DFT results

formula	symmetry	system	method	remark	highest-frequency Γ mode without LO–TO splitting [cm⁻¹]
RbAu2PSe4	I222	-	GGA-PBEsol	without LO-TO splitting	409
Al1 Hf3 N2	Immm	-	GGA-PBEsol	without LO-TO splitting	557
Na2 Nb2 S1 Se3	P3m1	-	GGA-PBEsol	without LO-TO splitting	386
Bi1 Ir1 Ti6	Pm-3	-	vdW-DF-C09	without LO-TO splitting	316
Se1 Sn4 Te4 Zn1	R3m	-	PET-MAD-S 1.6 (machine-learned potential)	doubtful: it relaxed to a cell whose proportions differ from the given one's by over 8%; without LO-TO splitting	168
CH3F2NOS	P-1	pressurized to 2 GPa	rVV10	without LO-TO splitting	3094
Mo1 S3 Se1 W1	-	freestanding sheet	Stillinger-Weber (force field)	without LO-TO splitting	490
Y2CS	R-3m	-	PET-MAD-S 1.6 (machine-learned potential)	without LO-TO splitting	477
C1 Ga1 Mn1 W1	P-6m2	-	PET-OMat-S (machine-learned potential)	without LO-TO splitting	631
Ag2 Ba1 Si1 Zn1	Imm2	-	PET-MAD-S 1.6 (machine-learned potential)	without LO-TO splitting	200
Co1 Ru7	Fm-3m	-	GGA-PBEsol	without LO-TO splitting	218
Bi1 Pb1 Te3	P-31m	-	MACE-MPA-0+D3(BJ) (machine-learned potential)	doubtful: it relaxed to a cell whose proportions differ from the given one's by over 8%; without LO-TO splitting	132
B2 La1 Ru3	P6/mmm	-	GGA-PBEsol	without LO-TO splitting	602
Ge1 Mg4 O5	I4/mmm	-	MACE-MPA-0 (machine-learned potential)	without LO-TO splitting	534
Al4 Ca2 Ga3 Li1	P-4m2	-	PET-OMat-S (machine-learned potential)	without LO-TO splitting	401
Cs2 O2 Pd1	Immm	-	SevenNet-l3i5+D3(BJ) (machine-learned potential)	without LO-TO splitting	431